PBE+U gives Cs5Mn2FeO6 in I-42d a total magnetic moment per atom of 0.36 μB/atom.
GGA-PBEsol predicts that CoPtNi in Imm2 (+0.75% uniaxial strain along [100]) has a total magnetic moment per atom of 0.94 μB/atom.
GGA-PBE gives Fe2Co3Ni2 in I4mm (+2.4% [110] uniaxial strain) a total magnetic moment per atom of 1.60 μB/atom.
AM05 gives Mn2SiO4 in Fd-3m (remark: not the ground state) a total magnetic moment per atom of 1.39 μB/atom.
GGA-PBEsol gives Fe2CoNi in P-6m2 ((11-20) plane strained biaxially by +2%, remaining dimensions unchanged) a total magnetic moment per atom of 1.75 μB/atom.
GGA-PBE predicts that Ni9GaAl2 in P4/mmm has a total magnetic moment per atom of 0.18 μB/atom.
WC gives SrMn2P2 in P-3m1 a total magnetic moment per atom of 0.70 μB/atom.
GGA-PBE gives La4Al3FeO12 in Im-3m (-1.2% biaxial strain parallel to (001)) a total magnetic moment per atom of 0.05 μB/atom.